Computed values

appearance of F⁺ from gaseous TeF5 under electron impact (co-products: TeF4 + 2 e⁻); PBE0-D3(BJ)//ωB97X-D3(BJ) (remark: not checked against measurements); thermodynamic threshold (T = 0 K) 19.14 eV